Compound	Case	Theory	Minimum Pd–Pd distance within the cluster [Å]	Shortest interatomic distance to S in the surface [Å]	Bader net charge on the supported cluster (positive = electron-deficient) [e]	net Hirshfeld spin moment of the cluster [μ_B]	E<sub>adh</sub>, frozen free-cluster reference (positive = bound) [eV]
adsorbed Pd4 cluster on the basal plane of monolayer 1T-HfS<sub>2</sub>	lowest-energy 3D or upright configuration	r2SCAN+rVV10	2.61	2.28	0.09	0.0	5.52